Simulation summary

Lu3TaO7 (P-1) by r2SCAN => ε_inf 4.32, ionic contribution to the dielectric constant 25.0, refractive index n 2.08, birefringence Δn 0.067, R (below Eg) 0.123, electronic part of the polarisability (αel) 17.5 Å³ per formula unit